Calculated properties

At the optB86b-vdW level, PtNi3Si2 in P4mm shows a density of states within about 0.4 eV of the Fermi energy of 0.247 states/eV per atom.
According to HSE06+D3(BJ), a neutral Se-on-Te antisite defect (site 4 of 5) in InSb3SeTe5 in R3m, rhombohedral (40-atom cell) has a density of states within about 0.4 eV of the Fermi energy of 0.061 states/eV per atom.
According to HSE06, a Ni-for-Ru substitution in Ba2RuIrGa6 in Fm-3m, cubic (1 in 4) has a density of states within about 0.4 eV of the Fermi energy of 0.257 states/eV per atom.
At the HSE06 level, a neutral Sn-on-Bi antisite defect in Au2Ag2SnBi in I4mm, tetragonal (30-atom cell) shows a density of states within about 0.4 eV of the Fermi energy of 0.294 states/eV per atom.